The (010) facet of Ti5In in Amm2, orthorhombic (8.8 Å film) was studied in DFT (LDA), where its electronic density of states near the Fermi level (within about 0.2 eV) equals 1.511 states/eV per atom.